[DFT-r2SCAN] ordered CaI1.5Br0.5 (C2/m, no. 12) (remark: doubtful): hole mass (harmonic mean over directions) = 1.108 m_e